Simulation summary

Hf3WGe3Si5 (P2) was studied in PET-OMAD-S (machine-learned potential), where its shear modulus (Hill average) equals 98.33 GPa, its Young's modulus (Hill average) equals 240.5 GPa, its Poisson's ratio (Hill average) equals 0.223, its longitudinal speed of sound in a polycrystal equals 5.381 km/s, its transverse speed of sound in a polycrystal equals 3.213 km/s and its elastic Debye temperature equals 423.2 K.

Within PBEsol, Sr3HfSnO7 (I4mm) (+0.75% biaxial strain in the (001) plane) is found to have a lattice constant a of 4.114 Å, a lattice constant c of 20.55 Å, a density of 6.416 g/cm³, a mean distance to the nearest neighbour of 2.168 Å, a shortest distance from Sr to its first shell of neighbours of 2.373 Å and a longest distance from Sr to its first shell of neighbours of 2.909 Å.

Within PBE+U, Ba2Ni3F10 (C2/m) is found to have a largest spin moment on one atom of 1.840 μB.

HgCd2S2Se (P3m1) was studied in LDA, where its bulk modulus equals 65 GPa.

Within PBE, SnTeO4 (Cmmm) is found to have a lowest optical phonon at the zone centre (negative if imaginary) of -83.65 cm⁻¹, a mean electronic relative permittivity of 7.113 and a long-wavelength refractive index (mean over directions) of 2.667.

Within PBEsol, AlSi2S6 (C222) is found to have a volume of 27 Å³ per atom.

Within PBE, ZnSiO3 (Pnma) is found to have a mean electron mass of 0.32 electron masses.

Within PBEsol, ScNbC2 (R-3m) (+1% biaxial (0001) strain at constant perpendicular cell length) is found to have a density of states within about 0.2 eV of the Fermi level of 0.163 states/eV per atom, a mean Fermi velocity of 5.259 10⁵ m/s, an energy relative to the unstrained cell of 3.982 meV/atom and a mean in-plane stress, positive in tension of 5.659 GPa.